Simulation summary

| Crystal | Case | Functional | Remark | Adsorption energy E_ads (negative = bound) [eV] |
|---|---|---|---|---|
| CH3 adsorbed on Co/Si-terminated CoSi(100) precovered with 1.3 iPr-amd per nm² | 1.56 nm² cell, iPr-amd: N,N'-diisopropylacetamidinate | optB88-vdW//rev-vdW-DF2 | the same calculation in rev-vdW-DF2 missed its lab check on clean surfaces | -2.11 |